Simulation summary

When a freestanding 0.47-nm-thick (10-10)-oriented thin film of ruthenium (P63/mmc) (4 atomic planes, top and bottom Ru-terminated and truncated 0.78 Å above the next plane, [1-210] transport at 300 K) is calculated with PBEsol + non-self-consistent spin-orbit coupling on rescaled r²SCAN geometries (remark: not checked against measurements), the ballistic conductance per width (Fermi level shifted by -0.2 eV) is 9.16 G₀/nm, the ballistic conductance per width (Fermi level shifted by -0.1 eV) is 8.60 G₀/nm, the ballistic conductance per width (Fermi level shifted by +0.1 eV) is 8.53 G₀/nm and the ballistic conductance per width (Fermi level shifted by +0.2 eV) is 7.37 G₀/nm.
We ran RPBE on rescaled r²SCAN geometries on a freestanding 1.07-nm-thick (100)-oriented thin film of copper (Fm-3m) (6 atomic planes, ordered array of 7.8 H adatoms per nm² on the upper surface, at 300 K, current flow in the [001] direction) (remark: not checked against measurements) and found that its ballistic conductance per width is 9.43 G₀/nm, its ballistic conductance per cross-sectional area is 0.663 ×10¹⁵ S/m², its ratio to the bulk's ballistic conductance per area is 0.631, its ratio to the bulk's conductivity (at the same constant relaxation time) is 0.443 and its ratio to the clean film's ballistic conductance (along the same crystal direction) is 0.675.
We ran PBEsol on rescaled r²SCAN geometries on a free-standing 3.07 nm thick (111) film of Al3Sc (Pm-3m) (13 atomic layers, with 3.5 H atoms/nm² adsorbed in an ordered layer on the top face, 300 K, current along [10-1]) (remark: not checked against measurements) and found that its ballistic conductance per width is 14.8 G₀/nm, its ballistic conductance per cross-sectional area is 0.376 ×10¹⁵ S/m², its ratio to the bulk's ballistic conductance per area is 0.652, its ratio to the bulk's conductivity (at the same constant relaxation time) is 0.456 and its ratio to the clean film's ballistic conductance (along the same crystal direction) is 0.985.
We ran PBEsol on rescaled r²SCAN geometries on a freestanding 1.13-nm-thick (110)-oriented thin film of cobalt disilicide (Fm-3m) (6 atomic planes, ordered array of 5 F adatoms per nm² on the upper surface, at 300 K, current flow in the [1-10] direction) (remark: not checked against measurements) and found that its ballistic conductance per width is 8.53 G₀/nm, its ballistic conductance per cross-sectional area is 0.586 ×10¹⁵ S/m², its ratio to the bulk's ballistic conductance per area is 0.729, its ratio to the bulk's conductivity (at the same constant relaxation time) is 0.498 and its ratio to the clean film's ballistic conductance (along the same crystal direction) is 0.888.
When a free-standing 1.11 nm thick (001) film of NiSi (Pnma) (16 atomic layers, both faces Si-terminated and cut 0.59 Å above the next Ni layer, 300 K, current along [100]) is calculated with r²SCAN (remark: not checked against measurements), the ballistic conductance per width is 6.52 G₀/nm, the ballistic conductance per cross-sectional area is 0.454 ×10¹⁵ S/m², the ratio to the bulk's ballistic conductance per area is 0.701 and the ratio to the bulk's conductivity (at the same constant relaxation time) is 0.451.
We ran PBEsol on rescaled r²SCAN geometries on a free-standing 0.75 nm thick (101) film of CuAl2 (I4/mcm) (12 atomic layers, both faces Al-terminated and cut 0.34 Å above the next Cu layer, with 4.3 H atoms/nm² adsorbed in an ordered layer on the top face, 300 K, current along [010]) (remark: not checked against measurements) and found that its ballistic conductance per width is 4.71 G₀/nm, its ballistic conductance per cross-sectional area is 0.486 ×10¹⁵ S/m², its ratio to the bulk's ballistic conductance per area is 0.509, its ratio to the bulk's conductivity (at the same constant relaxation time) is 0.297 and its ratio to the clean film's ballistic conductance (along the same crystal direction) is 0.706.
We ran PBEsol + non-self-consistent spin-orbit coupling on rescaled r²SCAN geometries on a freestanding 3.01-nm-thick (111)-oriented thin film of rhodium aluminide (Pm-3m) (conduction along [10-1] at 300 K, 35 layers of atoms, each face ending in aluminum) (remark: not checked against measurements) and found that its ballistic conductance per width is 14.6 G₀/nm, its ballistic conductance per cross-sectional area is 0.376 ×10¹⁵ S/m², its ratio to the bulk's ballistic conductance per area is 0.893 and its ratio to the bulk's conductivity (at the same constant relaxation time) is 0.681.
We ran PBEsol on a freestanding 3.02-nm-thick (111)-oriented thin film of cobalt aluminide (Pm-3m) (conduction along [10-1] at 300 K, 37 layers of atoms, each face ending in aluminum) (remark: not checked against measurements) and found that its ballistic conductance per width is 16.3 G₀/nm, its ballistic conductance per cross-sectional area is 0.419 ×10¹⁵ S/m², its ratio to the bulk's ballistic conductance per area is 0.962 and its ratio to the bulk's conductivity (at the same constant relaxation time) is 0.709.
We ran r²SCAN on a free-standing 3.02 nm thick (0001) film of MoP (P-6m2) (19 atomic layers, both faces Mo-terminated, 300 K, current along [11-20]) (remark: not checked against measurements) and found that its ballistic conductance per width is 22.3 G₀/nm, its ballistic conductance per cross-sectional area is 0.571 ×10¹⁵ S/m², its ratio to the bulk's ballistic conductance per area is 0.953 and its ratio to the bulk's conductivity (at the same constant relaxation time) is 0.687.
We ran PBEsol + non-self-consistent spin-orbit coupling on rescaled r²SCAN geometries on a free-standing 1.78 nm thick (111) film of Ir (Fm-3m) (8 atomic layers, with 7.8 N atoms/nm² adsorbed in an ordered layer on the top face, 300 K, current along [1-21]) (remark: not checked against measurements) and found that its ballistic conductance per width is 31.4 G₀/nm, its ballistic conductance per cross-sectional area is 1.37 ×10¹⁵ S/m², its ratio to the bulk's ballistic conductance per area is 0.716, its ratio to the bulk's conductivity (at the same constant relaxation time) is 0.529 and its ratio to the clean film's ballistic conductance (along the same crystal direction) is 0.864.
We ran RPBE on rescaled r²SCAN geometries on a freestanding 2.93-nm-thick (100)-oriented thin film of AlPt (P213) (slab of 24 atomic layers ending in Al/Pt on each side, both truncated 0.92 Å above the next Al/Pt plane, 300 K, current flow along the in-plane <100> axis of lower conductance) (remark: not checked against measurements) and found that its ballistic conductance per width is 6.94 G₀/nm, its ballistic conductance per cross-sectional area is 0.181 ×10¹⁵ S/m², its ratio to the bulk's ballistic conductance per area is 0.782 and its ratio to the bulk's conductivity (at the same constant relaxation time) is 0.820.
When a freestanding 2.99-nm-thick (110)-oriented thin film of titanium nitride (Fm-3m) (20-monolayer film, J ∥ [001], 300 K) is calculated with RPBE on rescaled r²SCAN geometries (remark: not checked against measurements), the ballistic conductance per width is 38.6 G₀/nm, the ballistic conductance per cross-sectional area is 0.989 ×10¹⁵ S/m², the ratio to the bulk's ballistic conductance per area is 0.900 and the ratio to the bulk's conductivity (at the same constant relaxation time) is 0.799.
When a freestanding 3.01-nm-thick (100)-oriented thin film of tungsten (Im-3m) (19-monolayer film, J ∥ [001], 300 K) is calculated with PBEsol + non-self-consistent spin-orbit coupling on rescaled r²SCAN geometries (remark: not checked against measurements), the ballistic conductance per width (Fermi level shifted by -0.2 eV) is 20.7 G₀/nm, the ballistic conductance per width (Fermi level shifted by -0.1 eV) is 21.6 G₀/nm, the ballistic conductance per width (Fermi level shifted by +0.1 eV) is 22.2 G₀/nm and the ballistic conductance per width (Fermi level shifted by +0.2 eV) is 25.1 G₀/nm.
We ran PBEsol on rescaled r²SCAN geometries on a freestanding 0.86-nm-thick (0001)-oriented thin film of osmium (P63/mmc) (4-monolayer film, J ∥ [11-20], 300 K) (remark: not checked against measurements) and found that its ballistic conductance per width (Fermi level shifted by -0.2 eV) is 17.6 G₀/nm, its ballistic conductance per width (Fermi level shifted by -0.1 eV) is 16.6 G₀/nm, its ballistic conductance per width (Fermi level shifted by +0.1 eV) is 16.6 G₀/nm and its ballistic conductance per width (Fermi level shifted by +0.2 eV) is 17.7 G₀/nm.
When a freestanding 1.78-nm-thick (101)-oriented thin film of tungsten disilicide (I4/mmm) (18 atomic planes, Si termination top and bottom, bulk-truncated d_12(Si–W) = 0.99 Å, 300 K, I ∥ [1-1-1]) is calculated with PBEsol + non-self-consistent spin-orbit coupling on rescaled r²SCAN geometries (remark: not checked against measurements), the ballistic conductance per width is 7.48 G₀/nm, the ballistic conductance per cross-sectional area is 0.325 ×10¹⁵ S/m², the ratio to the bulk's ballistic conductance per area is 1.99 and the ratio to the bulk's conductivity (at the same constant relaxation time) is 0.856.
We ran PBEsol on rescaled r²SCAN geometries on a free-standing 0.92 nm thick (111) film of Al (Fm-3m) (4 atomic layers, 300 K, current along [1-21]) (remark: not checked against measurements) and found that its ballistic conductance per width is 16.5 G₀/nm, its ballistic conductance per cross-sectional area is 1.38 ×10¹⁵ S/m², its ratio to the bulk's ballistic conductance per area is 0.921 and its ratio to the bulk's conductivity (at the same constant relaxation time) is 0.758.
When a free-standing 0.7 nm thick (110) film of Ta (Im-3m) (3 atomic layers, with 6.5 Cl atoms/nm² adsorbed in an ordered layer on the top face, 300 K, current along [001]) is calculated with r²SCAN (remark: not checked against measurements), the ballistic conductance per width is 12.1 G₀/nm, the ballistic conductance per cross-sectional area is 1.34 ×10¹⁵ S/m², the ratio to the bulk's ballistic conductance per area is 0.759, the ratio to the bulk's conductivity (at the same constant relaxation time) is 0.646 and the ratio to the clean film's ballistic conductance (along the same crystal direction) is 0.730.
When a free-standing 1.17 nm thick (110) film of Nb (Im-3m) (5 atomic layers, 300 K, current along [001]) is calculated with RPBE on rescaled r²SCAN geometries (remark: not checked against measurements), the ballistic conductance per width (Fermi level shifted by -0.2 eV) is 27.8 G₀/nm, the ballistic conductance per width (Fermi level shifted by -0.1 eV) is 25.8 G₀/nm, the ballistic conductance per width (Fermi level shifted by +0.1 eV) is 23.9 G₀/nm and the ballistic conductance per width (Fermi level shifted by +0.2 eV) is 22.8 G₀/nm.
We ran PBEsol + non-self-consistent spin-orbit coupling on rescaled r²SCAN geometries on a freestanding 1.85-nm-thick (100)-oriented thin film of silver (Fm-3m) (9-monolayer film, J ∥ [001], 300 K) (remark: not checked against measurements) and found that its ballistic conductance per width is 19.2 G₀/nm, its ballistic conductance per cross-sectional area is 0.816 ×10¹⁵ S/m², its ratio to the bulk's ballistic conductance per area is 0.938 and its ratio to the bulk's conductivity (at the same constant relaxation time) is 0.899.
When a free-standing 0.18 nm thick (111) film of Mo (Im-3m) (2 atomic layers, 300 K, current along [10-1]) is calculated with RPBE on rescaled r²SCAN geometries (remark: not checked against measurements), the ballistic conductance per width (Fermi level shifted by -0.2 eV) is 0.000 G₀/nm, the ballistic conductance per width (Fermi level shifted by -0.1 eV) is 0.000 G₀/nm, the ballistic conductance per width (Fermi level shifted by +0.1 eV) is 0.000 G₀/nm and the ballistic conductance per width (Fermi level shifted by +0.2 eV) is 0.000 G₀/nm.
We ran RPBE on rescaled r²SCAN geometries on a free-standing 0.64 nm thick (001) film of TiSi2 (Fddd) (with a the shortest axis and c the longest, 3 atomic layers, with 5.1 H atoms/nm² adsorbed in an ordered layer on the top face, 300 K, current along [100]) (remark: not checked against measurements) and found that its ballistic conductance per width is 3.32 G₀/nm, its ballistic conductance per cross-sectional area is 0.398 ×10¹⁵ S/m², its ratio to the bulk's ballistic conductance per area is 0.602, its ratio to the bulk's conductivity (at the same constant relaxation time) is 0.322 and its ratio to the clean film's ballistic conductance (along the same crystal direction) is 0.641.
We ran r²SCAN on a freestanding 0.78-nm-thick (001)-oriented thin film of molybdenum disilicide (I4/mmm) (6 atomic planes, both sides ending in Si 1.29 Å above the adjacent Mo plane as cut, ordered H overlayer adsorbed on the upper side at 9.7 atoms nm⁻², current in the [010] direction at 300 K) (remark: not checked against measurements) and found that its ballistic conductance per width (Fermi level shifted by -0.2 eV) is 5.20 G₀/nm, its ballistic conductance per width (Fermi level shifted by -0.1 eV) is 5.07 G₀/nm, its ballistic conductance per width (Fermi level shifted by +0.1 eV) is 6.26 G₀/nm and its ballistic conductance per width (Fermi level shifted by +0.2 eV) is 6.19 G₀/nm.
When a free-standing 0.44 nm thick (100) film of CoSi (P213) (8 atomic layers, both faces Co/Si-terminated and cut 0.87 Å above the next Co/Si layer, 300 K, current along the less conductive in-plane <100> axis) is calculated with RPBE on rescaled r²SCAN geometries (remark: not checked against measurements; the relaxation wasn't fully converged; functionals differ widely on its moments; a lower magnetic state may have been missed), the ballistic conductance per width is 1.97 G₀/nm, the ballistic conductance per cross-sectional area is 0.342 ×10¹⁵ S/m², the ratio to the bulk's ballistic conductance per area is 4.54 and the ratio to the bulk's conductivity (at the same constant relaxation time) is 6.22.
When a freestanding 1.07-nm-thick (001)-oriented thin film of titanium trialuminide (I4/mmm) (D022 structure, 5 atomic layers, both faces Al-terminated, 300 K, current along [010]) is calculated with r²SCAN (remark: not checked against measurements), the ballistic conductance per width is 5.50 G₀/nm, the ballistic conductance per cross-sectional area is 0.399 ×10¹⁵ S/m², the ratio to the bulk's ballistic conductance per area is 0.723 and the ratio to the bulk's conductivity (at the same constant relaxation time) is 0.522.
We ran r²SCAN on a free-standing 1.82 nm thick (110) film of NiAl (Pm-3m) (9 atomic layers, with 8.6 F atoms/nm² adsorbed in an ordered layer on the top face, 300 K, current along [1-10]) (remark: not checked against measurements) and found that its ballistic conductance per width (Fermi level shifted by -0.2 eV) is 20.4 G₀/nm, its ballistic conductance per width (Fermi level shifted by -0.1 eV) is 19.7 G₀/nm, its ballistic conductance per width (Fermi level shifted by +0.1 eV) is 19.1 G₀/nm and its ballistic conductance per width (Fermi level shifted by +0.2 eV) is 18.3 G₀/nm.
When a freestanding 0.42-nm-thick (110)-oriented thin film of platinum (Fm-3m) (3-monolayer film, J ∥ [001], 300 K) is calculated with r²SCAN on rescaled PBEsol geometries (remark: not checked against measurements), the ballistic conductance per width (Fermi level shifted by -0.2 eV) is 8.06 G₀/nm, the ballistic conductance per width (Fermi level shifted by -0.1 eV) is 8.50 G₀/nm, the ballistic conductance per width (Fermi level shifted by +0.1 eV) is 7.27 G₀/nm and the ballistic conductance per width (Fermi level shifted by +0.2 eV) is 6.82 G₀/nm.
We ran r²SCAN on a freestanding 0.66-nm-thick (111)-oriented thin film of zirconium nitride (Fm-3m) (conduction along [1-21] at 300 K, 5 layers of atoms, each face ending in zirconium) (remark: not checked against measurements; magnetic here, unlike the bulk, perhaps spuriously) and found that its ballistic conductance per width is 4.80 G₀/nm, its ballistic conductance per cross-sectional area is 0.563 ×10¹⁵ S/m², its ratio to the bulk's ballistic conductance per area is 0.497, its ratio to the bulk's conductivity (at the same constant relaxation time) is 0.158 and its share of the ballistic conductance in the majority spin channel is 24 %.
We ran RPBE on rescaled r²SCAN geometries on a freestanding 1.17-nm-thick (11-20)-oriented thin film of tungsten carbide (P-6m2) (8-monolayer film, J ∥ [1-100], 300 K) (remark: not checked against measurements; functionals differ widely on its moments) and found that its ballistic conductance per width (Fermi level shifted by -0.2 eV) is 4.75 G₀/nm, its ballistic conductance per width (Fermi level shifted by -0.1 eV) is 4.40 G₀/nm, its ballistic conductance per width (Fermi level shifted by +0.1 eV) is 5.22 G₀/nm and its ballistic conductance per width (Fermi level shifted by +0.2 eV) is 5.73 G₀/nm.
We ran RPBE on rescaled r²SCAN geometries on a freestanding 0.66-nm-thick (111)-oriented thin film of rhodium metal (Fm-3m) (3-monolayer film, J ∥ [1-21], 300 K) (remark: not checked against measurements) and found that its ballistic conductance per width is 17.0 G₀/nm, its ballistic conductance per cross-sectional area is 1.98 ×10¹⁵ S/m², its ratio to the bulk's ballistic conductance per area is 0.877 and its ratio to the bulk's conductivity (at the same constant relaxation time) is 0.676.
When a free-standing 1.3 nm thick (0001) film of TaN (P-6m2) (9 atomic layers, both faces Ta-terminated, 300 K, current along [1-100]) is calculated with PBEsol on rescaled r²SCAN geometries (remark: not checked against measurements; functionals differ widely on its moments), the ballistic conductance per width is 8.55 G₀/nm, the ballistic conductance per cross-sectional area is 0.512 ×10¹⁵ S/m², the ratio to the bulk's ballistic conductance per area is 11.0 and the ratio to the bulk's conductivity (at the same constant relaxation time) is 10.3.
When a freestanding 1.21-nm-thick (100)-oriented thin film of niobium arsenide (I41md) (7-monolayer film, J ∥ [010], 300 K) is calculated with PBEsol + non-self-consistent spin-orbit coupling on rescaled r²SCAN geometries (remark: not checked against measurements; functionals differ widely on its moments), the ballistic conductance per width is 3.98 G₀/nm, the ballistic conductance per cross-sectional area is 0.256 ×10¹⁵ S/m², the ratio to the bulk's ballistic conductance per area is 5.52 and the ratio to the bulk's conductivity (at the same constant relaxation time) is 2.19.
When a freestanding 0.49-nm-thick (11-20)-oriented thin film of cobalt (P63/mmc) (4-monolayer film, J ∥ [1-100], 300 K) is calculated with RPBE on rescaled PBEsol geometries (remark: not checked against measurements), the ballistic conductance per width is 6.66 G₀/nm, the ballistic conductance per cross-sectional area is 1.03 ×10¹⁵ S/m², the ratio to the bulk's ballistic conductance per area is 0.991, the ratio to the bulk's conductivity (at the same constant relaxation time) is 1.07 and the share of the ballistic conductance in the majority spin channel is 53 %.